Compound, Symmetry, Functional, Formation energy from the elements [eV/atom]
monoclinic Zn3Mg2S2SeTe2, Cm, PBEsol, -0.8